* thermal atomic layer deposition of Ir on Ir(100) from Ir(CH2CHCH2)3 and H2, with Ir(CH2CHCH2)3 dosed first, doses: 10 Pa for 2 s then 100 Pa for 10 s, with 5 s purges: a mean-field microkinetic model on r²SCAN+rVV10//rev-vdW-DF2 (worse than guessing on published processes) (remark: this model missed its lab check; the model has no sink for the precursor's carbon, so any that stays limits growth; self-limited growth) net per-cycle Ir growth at 200 °C 0.25 atoms/nm², net per-cycle Ir growth at 300 °C 0.61 atoms/nm², net per-cycle Ir growth at 400 °C 0.60 atoms/nm²